Computed values

cubic yttrium(III) oxide (space group Ia-3, cubic), Fe substituting for Y, 6-fold O-coordinated Y site, mean distance 2.28 Å, total magnetic moment 4 μB for q = -1 and 3 μB for q = -2, metastable configuration for q = -1; r2SCAN (remark: the host also self-traps holes; such energies were too low in their lab check); Eem^vert (h⁺ capture, initial q = -2) 3.03 eV